With PET-OMat-S (machine-learned potential), we obtain for MoB3 in R-3m a frequency of the lowest Γ-point optical mode (negative values denote imaginary frequencies) of 242.3 cm⁻¹.
Calculations on InGeGaTe3 in I4mm with PET-OMat-S (machine-learned potential) yield an average volume per atom of 28.8 Å³/atom.